Compound & Space group & Case & Theory & Result \\
\hline
AlAuSr2 & Amm2 & - & HSE06 & calculated band gap 0.0 eV \\
ordered Zn0.6Cd0.2Hg0.2Se0.2Te0.8 & Pm & uniaxial strain ε = -3% along [010] & HSEsol & calculated smallest direct gap 0.555 eV \\
NiMn4InSe8 & F-43m & - & PBEsol+SOC & density of states within about 0.4 eV of the Fermi level 0.673 states/eV per atom; largest spin moment on one atom 3.408 μB; largest orbital moment on one atom, in size 0.048 μB \\
AlFe2Cr & P4/mmm & - & PBEsol & lowest optical phonon at the zone centre (negative if imaginary) 226.5 cm⁻¹ \\
Ni3Fe4Co & C2 & - & HSE06 & density of states within about 0.2 eV of the Fermi level 0.330 states/eV per atom; spin polarisation near the Fermi level -37.17 %; largest spin moment on one atom 3.263 μB \\
HfPd2CoSi4 & Pm & - & HSE06 & calculated band gap 0.0 eV \\
Ti2LaKO6 & Amm2 & same cell size and shape as KLaHf2O6 & TPSS & hole mass (harmonic mean over directions) 1.393 m_e \\
AgY4Mg3 & P4/mmm & - & PBEsol & density of states within about 0.2 eV of the Fermi level 1.077 states/eV per atom \\
Cu2NiSc2 & I4/mmm & - & LDA & density of states within about 0.2 eV of the Fermi level 0.527 states/eV per atom \\
ordered MgW0.5Mo0.5N2 & P-6m2 & - & SevenNet-0 (machine-learned potential) & shear modulus (Hill average) 74.79 GPa; Young's modulus (Hill average) 205.3 GPa; elastic constant C11 393.5 GPa; elastic constant C12 232.3 GPa; elastic constant C13 180.8 GPa; elastic constant C33 437.4 GPa \\
Sn2NiAuCu & P3m1 & - & HSE06 & bulk modulus 109 GPa \\
C7H8Cl2O4 & C2 & at 4 GPa & r²SCAN+D3(BJ)-ATM & mean electron mass 4.20 m_e \\